Task: estimate the r2SCAN result for BaMg6Sn6 (space group Immm).
Answer: states at the Fermi level per eV per atom of its element (Ba 5d) 0.51, states at the Fermi level per eV per atom of its element (Sn 5s) 0.054 and states at the Fermi level per eV per atom of its element (Sn 5p) 0.69

Q: What does r2SCAN give for Zr5Ru6Sn (space group Immm)?
A: The states at the Fermi level per eV per atom of its element (Zr 4d) is 0.14, the states at the Fermi level per eV per atom of its element (Ru 4d) is 0.092, the states at the Fermi level per eV per atom of its element (Sn 5s) is 0.005 and the states at the Fermi level per eV per atom of its element (Sn 5p) is 0.15.

Q: What does r2SCAN give for Ca3Au7Si4 (space group C2/m)?
A: The colour CIELAB (L*) is 77, the colour CIELAB (a*) is 0.00, the colour CIELAB (b*) is -2 and the colour CIELAB (C*) is 2.

Q: What does r2SCAN give for Nd2MgSnO6 (space group P21/c)?
A: The shear modulus is 79.5 GPa, the Young's modulus is 204 GPa, the Poisson ratio is 0.28, the density is 6.92 g/cm³, the hydrostatic bulk modulus is 156 GPa and the universal anisotropy index is 0.14.

Q: What does r2SCAN give for hexagonal SrMg₂Ag₃ (space group P6/mmm, no. 191) (remark: metallic, and in good metals electrons carry most of the heat)?
A: The bulk over shear modulus is 2.10, the longitudinal sound speed is 3.88 km/s, the transverse sound speed is 2.09 km/s, the mean sound speed is 2.34 km/s, the Debye temperature is 246 K and the minimum lattice thermal conductivity is 0.56 W/(m K).

Q: What does r2SCAN+rVV10 give for C12H20Cl8N2Ni3O2 (space group P-1)?
A: The elastic constant (C11) is 39.8 GPa, the elastic constant (C12) is 13.2 GPa, the elastic constant (C13) is 11.8 GPa, the elastic constant (C22) is 36.2 GPa, the elastic constant (C23) is 11.3 GPa and the elastic constant (C33) is 30.8 GPa.

Q: What does r2SCAN+rVV10 give for InSnAsSe (space group P3m1)?
A: The field gradient Vzz (In) is -9.72 ×10²¹ V/m², the field gradient's asymmetry (In) is 0.00, the quadrupole coupling size (In) is 181 MHz, the highest NQR line (In) is 30.2 MHz, the field gradient Vzz (Sn) is -4.04 ×10²¹ V/m² and the field gradient's asymmetry (Sn) is 0.00.

Task: estimate the HSE06 result for triclinic NaLi₂PdCl₆ (space group P1, no. 1).
Answer: calculated least direct gap 1.89 eV

Task: estimate the r2SCAN result for pyrochlore Nd₂Ru₂O₇.
Answer: net moment without 4f moments 0.00 μB per formula unit

Q: What does r2SCAN+U give for orthorhombic LiMoSb₂O₈ (space group Cmmm, no. 65)?
A: The field gradient Vzz (Li) is -0.106 ×10²¹ V/m², the field gradient's asymmetry (Li) is 0.50, the quadrupole coupling size (Li) is 0.102 MHz, the highest NQR line (Li) is 0.053 MHz, the field gradient Vzz (Mo) is -13.4 ×10²¹ V/m² and the field gradient's asymmetry (Mo) is 0.04.

Q: What does r2SCAN give for ZrIr6Zn5 (space group Cmmm)?
A: The field gradient Vzz (Zr) is 0.68 ×10²¹ V/m², the field gradient's asymmetry (Zr) is 0.52, the quadrupole coupling size (Zr) is 2.88 MHz and the highest NQR line (Zr) is 0.824 MHz.

Task: estimate the r2SCAN + SOC result for monoclinic Ag₃GaS₃ (space group P2₁/c, no. 14).
Answer: valence spin splitting 0.00 meV, valence spin splitting coefficient α 0.00 eV Å, conduction spin splitting 0.00 meV and conduction spin splitting coefficient α 0.00 eV Å

Task: estimate the r2SCAN+rVV10 result for tetragonal Ca₂Sn₂Bi (space group P4/mbm, no. 127).
Answer: width of hyperbolic range 0.00 eV and mean interband ε2 from 800 to 2500 nm 26

Task: estimate the HSE06 result for trigonal LaCu₂InO₄ (space group P-3m1, no. 164).
Answer: calculated least direct gap 2.35 eV and calculated band gap with spin-orbit coupling 1.58 eV

Task: estimate the r2SCAN+U result for monoclinic Na₅LiFe₂(CO₃)₂(PO₄)₂ (space group Pm, no. 6).
Answer: volume 11.5 Å³/atom

Task: estimate the r2SCAN+rVV10 result for monoclinic InTi₃Te₆ (space group P2₁/m, no. 11).
Answer: mean Bader charge (In) 0.60 e, mean Bader charge (Ti) 1.46 e and mean Bader charge (Te) -0.83 e

Q: What does r2SCAN give for monoclinic Sr₅Ge₅Si₂ (space group C2/m, no. 12)?
A: The mean Bader charge (Sr) is 1.34 e, the mean Bader charge (Ge) is -1.11 e and the mean Bader charge (Si) is -0.57 e.

Task: estimate the r2SCAN result for YCoIrGe2 (space group I-4m2).
Answer: calculated band gap with spin-orbit coupling 0.00 eV

Q: What does r2SCAN give for Ag6SnBi (space group P-6m2)?
A: The field gradient Vzz (Bi) is -12.4 ×10²¹ V/m², the field gradient's asymmetry (Bi) is 0.00, the quadrupole coupling size (Bi) is 127 MHz and the highest NQR line (Bi) is 21.1 MHz.

Task: estimate the r2SCAN result for cubic K₄Pa₃NbO₁₂ (space group Im-3m, no. 229).
Answer: nearest neighbours (Nb–O) 2.03 Å, nearest neighbours (Pa–O) 2.13 Å and nearest neighbours (K–O) 3.02 Å

Task: estimate the r2SCAN result for hexagonal Cs₃BiF₈ (space group P6₃mc, no. 186).
Answer: nearest neighbours (Bi–F) 2.06 Å and nearest neighbours (Cs–F) 2.98 Å

Q: What does r2SCAN+U give for orthorhombic Mn₂ZrTaO₈ (space group Cmmm, no. 65)?
A: The energy of formation is -2.70 eV/atom.

Task: estimate the r2SCAN result for Y4Ir3Ag (space group P4/mmm).
Answer: states at Fermi level with spin-orbit coupling 0.52 per eV per atom

Task: estimate the r2SCAN+rVV10 shifted to the HSE06 gap result for C4H10CdN6OS2 (space group P2/c).
Answer: refractive index at long wavelengths 1.77, electronic permittivity 3.13, refractive index at 589 nm 1.81, birefringence at long wavelengths 0.202, birefringence at 589 nm 0.217 and Abbe number 29

Q: What does r2SCAN give for tetragonal La₂Ce₂H₉ (space group I4/mmm, no. 139)?
A: The magnetisation is 0.16 T and the spin polarisation at Fermi level is -3 %.

Q: What does r2SCAN give for BaLaCuRuO6 (space group I-4)?
A: The Curie Weiss temperature is -158 K.

Q: What does r2SCAN give for Pd7CuAs2 (space group I4/mmm)?
A: The permittivity at 633 nm (ε1) is -4.2 and the permittivity at 633 nm (ε2) is 16.

Task: estimate the r2SCAN result for Li2Ba2UO6 (space group R-3m).
Answer: energy of formation -2.97 eV/atom

Q: What does r2SCAN + SOC give for rhombohedral CsPt₂Se₃ (space group R-3m, no. 166)?
A: The valence spin splitting is 0.00 meV, the valence spin splitting coefficient α is 0.00 eV Å, the conduction spin splitting is 0.00 meV and the conduction spin splitting coefficient α is 0.00 eV Å.

Task: estimate the r2SCAN result for tetragonal LaSc₄Ag₅ (space group P4/mmm, no. 123).
Answer: mean Bader charge (La) 1.11 e, mean Bader charge (Sc) 1.55 e and mean Bader charge (Ag) -1.46 e

Q: What does r2SCAN+rVV10 give for triclinic Gd₆CoCl₁₀ (space group P-1, no. 2)?
A: The bulk modulus is 23 GPa.

Q: What does r2SCAN give for monoclinic Sc₄GePTe₂ (space group P2/m, no. 10)?
A: The bulk modulus is 78 GPa.